Simulation summary

[PBEsol on HSE06 geometries] argutite (GeO₂), Cu substitutional on Ge, charge +1, spin 2, about C2v symmetry, nucleus: O with 2 Ge at 1.83 to 1.87 Å and 1 Cu at 1.90 Å, 1.9 Å from the atom with the most spin, mean of 2 alike (remark: not a gapped ground state in this method): Fermi contact hyperfine coupling a_iso of ¹⁷O = -14.1 MHz, A_dip(¹⁷O) (A∥ = A_iso + 2A_dip) = -5.03 MHz, oxygen-17 quadrupole coupling constant (QCC) = 7.42 MHz, ∫(ρ↑ − ρ↓) dV over the atom's Voronoi cell = 0.170 electrons